We ran RPBE//rev-vdW-DF2 on the decomposition of adsorbed SiCl3N(C(CH3)(NCH3))(CH3) to adsorbed N,N'-dimethylacetamidinate and adsorbed SiCl3 over Si-terminated NiSi2(111) (Me-amd: N,N'-dimethylacetamidinate) (remark: not checked against measurements; a lower, chelated state may have been missed) and found that its reaction energy for separately adsorbed reactants and products is -1.24 eV.
When a ferroelectric o-phase (Pca21) ZrO2 (001) layer between two grounded Ta (110) contacts (8 cation planes thick, bcc Ta strained to fit the film, abrupt single-domain model, polarization counted from cubic fluorite, at the interface that the polarization points away from) is calculated with r2SCAN+rVV10 (remark: not checked against measurements), the vertical distance between the outermost film cations and the electrode's surface plane is 2.92 Å, the first-layer buckling of the electrode is 0.20 Å, the areal charge density σ of the nearer electrode half from Bader analysis is 4.76 e/nm², the average Bader charge per O atom in the film's outermost O layer is -1.35 e and the max. height of film O above the film's terminating cation layer is 1.65 Å.
When the gas-phase reaction HfF4 + H2S → HfF3(SH) + HF is calculated with ωB97M-V//PBE0-D3(BJ) (remark: not checked against measurements; the saddle lies below the separated products; the barrier from the reactants' complex may be much higher), the apparent enthalpy barrier of the single step at 298 K, relative to infinitely separated reactants is 51.4 kJ mol⁻¹, the ΔG‡ (298 K, 1 bar), one step, relative to separated reactants is 91 kJ mol⁻¹, the ΔG‡ (500 K, 1 bar), one step, relative to separated reactants is 119 kJ mol⁻¹ and the ΔG‡ (700 K, 1 bar), one step, relative to separated reactants is 146 kJ mol⁻¹.
We ran rev-vdW-DF2 on an antiparallel bilayer of HfS2 on ZrS2 in AbC CbA stacking (atomic planes listed from the bottom, A/B/C for anions, layers strained to share one in-plane unit cell) (remark: not checked against measurements) and found that its potential step (top vacuum minus bottom vacuum) is 41.2 mV.
When the gas-phase dissociative ionization e⁻ + RhBr(CO) → Rh(CO) + Br⁺ + 2 e⁻ is calculated with CCSD(T)//ωB97X-D3(BJ) (remark: not checked against measurements), the thermodynamic threshold energy at 0 K is 14.43 eV.
We ran rev-vdW-DF2 on Al(CH3CH(CH2)CH3)2I on Al-terminated γ-TiAl(110) (remark: some starts fell apart, so it may be short-lived) and found that its shortest bond from adsorbate Al to surface Al is 2.63 Å, its shortest Al-Ti distance (adsorbate Al, surface Ti) is 2.88 Å, its shortest C-Al distance (adsorbate C, surface Al) is 2.26 Å, its shortest I-Al distance (adsorbate I, surface Al) is 2.76 Å, its d_max(Al-C) within the adsorbate is 2.24 Å and its length of the longest C-C bond within the adsorbed species is 1.55 Å.
When N on O's site in a stack of amorphous Al2O3 between Pt(111) electrodes (mixed Al/Pt site (2 Al, 1 Pt), 1.1 Å from the electrode's outermost plane at interface 1, 9.9×10¹³ cm⁻²) is calculated with LAK (remark: one site in one model; the defect moves or rebonds away from this site; includes a wider rearrangement of the stack; run without spin; not checked against measurements), the E^f at E_F of the metal electrode, vs. N2 and O2 molecules is 4.19 eV.
We ran optB88-vdW//rev-vdW-DF2 on the reaction SiH* → H* + Si* on Si-terminated ZrSi2(021) (axes c < a < b) (remark: the same calculation in rev-vdW-DF2 missed its lab check) and found that its E_TS − E_IS, with the adsorbed reactant as initial state is 0.51 eV.
When Zn on Ga's site next to interstitial H in InGaZnO4 (P2/m) (with its cations ordered, net spin 1 μB at charge +1 and 0 μB at charge 0) is calculated with HSE06, the (+1/0) CTL above the VBM is 0.15 eV and the (+1/0) CTL below the CBM is 2.87 eV.
When carbon incorporated on the aluminum sublattice in 2H-aluminum nitride (charge 0, spin 1/2, about Cs symmetry, nucleus: Al with 4 N at 1.87 to 2.03 Å, 3.15 Å from the atom with the most spin) is calculated with DD-PBE0 on HSE06 geometries (remark: the isotropic part lacks core polarization), the isotropic component of the aluminum-27 hyperfine interaction is 84.8 MHz and the b(²⁷Al) = (A_∥ − A_iso)/2 is 4.73 MHz.
When a C atom (bonded to H, 2 C and Hf; one of 10 alike) of intact adsorbed HfCp2Cl2 on clean (111) surface of copper (adsorbed at a surface density of 1.14 × 10¹⁴ per cm²) is calculated with r2SCAN on r2SCAN+rVV10 geometries, the ground-state Bader charge of C is -0.26 e, the Bader charge of C with the core hole (hole charge included) is -1.30 e, the adsorbate Bader electron gain in the core-hole state (overstates charge transfer) is 0.62 and the difference between the highest and lowest initial-state C 1s shifts of like atoms is 0.23 eV.
We ran r2SCAN on an In atom (with a share of the trapped electrons; neighbours O at 2.11, 2.13, 2.14, 2.22 and 2.39 Å; nearest metal In at 2.99 Å; 2.27 Å from the defect) at an O vacancy (charge 0; the missing O was bonded to 3 In and 1 Zn; nearest metals In at 1.9 Å, In at 2.2 Å, Zn at 2.3 Å, In at 2.3 Å and Zn at 3.2 Å) in amorphous In-Ga-Zn oxide (In:Ga:Zn = 4:2:3) (remark: such values missed their lab check, which had only other elements; a learned potential made the glass; it may ionize in a larger cell; the sign means little, as η is near 1) and found that its ¹¹⁵In quadrupolar coupling constant C_Q is 99 MHz and its quadrupolar asymmetry is 0.92.
We ran DD-PBE0 on HSE06 geometries on the fluorine-boron pair (F_O–B_Si) in α-quartz silica (P3_221) (charge -1, spin 1/2, about C1 symmetry, nucleus: O with 2 Si at 1.60 to 1.65 Å, 1.65 Å from the atom with the most spin, the lower in isotropic coupling's size of 2 such) (remark: this charge is never the stable one) and found that its isotropic part of the ¹⁷O hyperfine tensor is -49.9 MHz, its ¹⁷O anisotropic hfi parameter (A∥ − a)/2 is -6.15 MHz, its ¹⁷O quadrupolar coupling constant C_Q is -5.73 MHz and its N↑ − N↓ in the atom's Voronoi cell is 0.039 electrons.
We ran rev-vdW-DF2 with HSE06 band edges on Ni on Al's site in ScAl7N8 (Cm) (an ordered alloy, on the 2a site with 4 N neighbours at a mean 1.91 Å, with the pure elements as reservoirs) (remark: not checked against measurements) and found that its defect formation energy at mid-gap is 5.08 eV and its defect charge state q (E_F at midgap) is -1 e.
We ran HSE06 on r2SCAN+rVV10 geometries on HfO2 (polar orthorhombic Pca2₁) doped with Mn on 6.25% of the cation sublattice and charge-balanced by vacancies on 3.12% of O sites (zero stress, one Hf30Mn2O62 SQS supercell, best unconstrained minimum-energy path found for switching 32 f.u.) and found that its calculated energy band gap (at the transition state) is 3.69 eV.
We ran transition-state theory on HSE06-D3(BJ)//r2SCAN+rVV10 on butyltrihydroxysilane adsorbed on a-Si3N4 slab terminated by NH2 (4.3 nm⁻²) and NH (4.3 nm⁻²) (1.16 nm² periodic slab model) (remark: not checked against measurements; one patch of a glass that a learned potential made; the slab has a lower form) and found that its Arrhenius parameter E_a of molecular desorption at 250 °C is 1.44 eV, its log10 of the molecular desorption rate constant in s⁻¹ at 150 °C is 3.0, its log10 of the molecular desorption rate constant in s⁻¹ at 250 °C is 6.3, its log10 of the molecular desorption rate constant in s⁻¹ at 350 °C is 8.5 and its log10 of the molecular desorption rate constant in s⁻¹ at 450 °C is 10.1.
When LiAl (Fd-3m) is measured, a = 6.38 Å (δ, precipitate in Al-Li alloys). When β-lithium aluminide (Fd-3m) is calculated with r2SCAN, the lattice constant a is 6.344 Å.
We ran PBE0-D3(BJ)//ωB97X-D3(BJ) on the gas-phase dissociative ionization e⁻ + Mo(cod)(CO) → Mo(CO) + cod⁺ + 2 e⁻ (cod: 1,5-cyclooctadiene) (remark: not checked against measurements; the double hybrid and the other functionals disagree) and found that its thermodynamic threshold energy at 0 K is 11.13 eV.
When an O atom (bonded to 2 In and 1 Zn; 3.61 Å from the defect) at an O vacancy (charge 0; the missing O was bonded to 1 Ga and 2 Zn; nearest metals Ga at 1.5 Å, Zn at 1.6 Å, Zn at 1.7 Å, Zn at 3.2 Å and Ga at 3.3 Å) in amorphous In-Ga-Zn oxide (In:Ga:Zn = 1:1:2) is calculated with r2SCAN (remark: not checked against measurements; a learned potential made the glass; with the core hole its sign may differ), the initial-state chemical shift of the O 1s binding energy from its mean in the defect-free film is -0.50 eV and the change in the atom's initial-state O 1s binding energy on introducing the defect is -0.03 eV.
We ran LC-ωPBE-D3(BJ)/SMD//B3LYP-D4 with no outer waters on the electrochemical reduction of [Pt(OH)5(H2O)]⁻(aq) to [Pt(OH)3(H2O)]⁻(aq) + 2 H2O by 2 e⁻ and 2 H⁺ (remark: the same calculation in ωB97M-V/SMD missed its lab check; the method's mean absolute error on like measurements is 0.44 V) and found that its standard potential E° vs. SHE is 0.91 V.
When a slab model of the tetragonal Hf0.5Zr0.5O2 (112) surface (P42/nmc, free-standing, 16 cation layers) (3.6 x 3.6 x 5.2 Å reference cell for hkl, interleaved Hf and Zr planes, uncovered surfaces) is calculated with r2SCAN+rVV10 (remark: not checked against measurements; it may have no barrier to the lower form; only metastable), the mean bond length in cation plane 1 from each surface, averaged over both sides is 2.077 Å, the mean bond length in cation plane 2 from each surface, averaged over both sides is 2.100 Å, the mean bond length in cation plane 3 from each surface, averaged over both sides is 2.143 Å, the mean bond length in cation plane 4 from each surface, averaged over both sides is 2.133 Å, the mean bond length in cation plane 5 from each surface, averaged over both sides is 2.151 Å and the mean bond length in cation plane 6 from each surface, averaged over both sides is 2.144 Å.
When the bcc W(110) / one sheet of 2H-MoS2 / bcc W(110) junction (ordered from the bottom up, 6:5:6 surface-cell coincidence, maximum strain 1.2%, close-packed rows of each crystal rotated from the preceding one's by 19° then 19°, zigzag rows for the 2D layer) is calculated with r2SCAN+rVV10 (remark: an idealized interface), the interlayer spacing (between the 2H-MoS2 and the upper W) is 2.21 Å, the shortest S-W distance (between the 2H-MoS2 and the upper W) is 2.42 Å and the shortest Mo-W distance (between the 2H-MoS2 and the upper W) is 3.74 Å.
When thermally driven ALD of molybdenum on Mo(110) with [Mo(η5-C5H5)(CO)2(NO)] in the first half-cycle and H2O2 in the second (doses: 10 Pa for 2 s then 100 Pa for 10 s, with 5 s purges) is calculated with a mean-field microkinetic model on r2SCAN+rVV10//rev-vdW-DF2 (worse than guessing on published processes) (remark: this model missed its lab check; the model has no sink for the precursor's carbon, so any that stays limits growth; saturation is unsure, as dense layers rebuild the surface; no growth of Mo, with solid MoO2 favoured; that may be false, as this functional puts deposition too far uphill), the net areal density of Mo atoms added per cycle at 100 °C is 0.00 atoms/nm² and the net areal density of Mo atoms added per cycle at 200 °C is 0.00 atoms/nm².
When oxygen incorporated on the carbon sublattice in 3C-silicon carbide (F-43m) (most stable geometry for each charge state) is calculated with r2SCAN (remark: not checked against measurements), the charge-state +2 relaxation volume, Fermi level pinned to the valence band edge is -1.2 Å³, the relaxation volume for q = +2, E_F at the CBM is -2.1 Å³, the change in formation energy per unit tensile biaxial strain in the (001) plane for charge state +2 with the Fermi level at the valence band maximum is 24 meV/% and the formation energy strain slope, uniaxial tension ∥ [110], q = +2, E_F − E_VBM = 0 is 13 meV/%.
We ran transition-state theory on rev-vdW-DF2//r2SCAN+rVV10 on the reaction CoCp(CO)2 → Co(C5H5)(CO)* + CO* (CoCp(CO)2 = dicarbonyl(cyclopentadienyl)cobalt) at a full inhibitor layer of (dimethylamino)trimethylsilane (bound by SiMe3(NMe2) → SiC5H14N* + ½ H2; 1.9 per nm²), less one molecule per cell, on bare Ru(0001) (1.57 nm² cell, gas at 10 Pa) (remark: not checked against measurements; its electronic state is in doubt; with estimated vibrations) and found that its log₁₀ of the net reaction rate per surface site (s⁻¹) at 150 °C, side reactions ignored is 4.3, its log₁₀ of the net reaction rate per surface site (s⁻¹) at 250 °C, side reactions ignored is 4.2 and its log₁₀ of the net reaction rate per surface site (s⁻¹) at 350 °C, side reactions ignored is 4.2.
When gaseous CoClBr2⁻ (quartet, anion of: dibromochlorocobalt) is calculated with ωB97X-D3(BJ), the d(Co–Cl) is 2.213 Å, the centre-to-ligand Co–Br distance is 2.361 Å, the bromine–cobalt–bromine angle is 119 deg and the θ_Br-Co-Cl is 120 deg.
We ran r2SCAN-D4//ωB97X-D3(BJ) on the gas-phase dissociative electron attachment e⁻ + W(NtBu)(NMe2)2 → W(NMe2)2 + NtBu⁻ (remark: not checked against measurements; a ground state's spin is unsure) and found that its thermodynamic threshold energy at 0 K is 5.60 eV.
When Mg/InSe monolayer with one upper-face Se monovacancy (one Mg atom, no substrate) (adsorbed state reached from the upper face, periodic substrate layer of 63 atoms) is calculated with r2SCAN+rVV10, the highest occupied level relative to vacuum on the atom side is -5.19 eV and the LUMO energy relative to the vacuum level on the atom's side is -3.97 eV.
When Al substituting for Ta in amorphous Ta50Si20N30 (mean value over the sites sampled) is calculated with r2SCAN (remark: a learned potential made the glass), the Q_B(Al) is 1.77 e, the V_B(Al) is 7.4 Å³, the atomic magnetic moment of Al is 0.0 Bohr magnetons and the separation of the aluminum atom from its closest neighbor is 1.96 Å.
We ran r2SCAN + Landauer transport on the D513 Ni2Al3(11-20) / 7.4 Cl atoms per nm² / D513 Ni2Al3(11-20) junction (stacking from bottom to top, close-packed rows parallel) (remark: this method missed its lab check on sharp joins of pure metals; an idealized interface; a lower structure may exist) and found that its area-normalized resistance is 3.96 fΩ m², its mean electron reflection probability is 69.1 % and its area-normalized Landauer conductance is 0.1744 ×10¹⁵ S/m².
When the reaction HfCp(NMe2)3 → Hf(C5H5)(NMe2)2* + NMe2* (HfCp(NMe2)3 = (cyclopentadienyl)tris(dimethylamido)hafnium) at a full inhibitor layer of methanethiol (bound by MeSH → CH3S* + ½ H2; 8.1 per nm²) on bare W(110) (1.48 nm² cell) is calculated with optB88-vdW//r2SCAN+rVV10 (remark: not checked against measurements; a surface atom is drawn up, over an unknown barrier; from a constrained structure, not a true saddle), the ΔE_TS (vs. separated reactants) is 4.95 eV, the surface reaction barrier starting from the adsorbed state is 5.85 eV and the inhibitor-induced shift in transition-state energy (inhibited minus uninhibited surface, each at its best site) is 7.18 eV.
When the gas-phase electron-impact dissociative ionization HfClBr + e⁻ → Cl⁺ + HfBr + 2e⁻ is calculated with ωB97M-V//ωB97X-D3(BJ) (remark: not checked against measurements; spin-contaminated), the thermodynamic threshold energy at 0 K is 18.29 eV.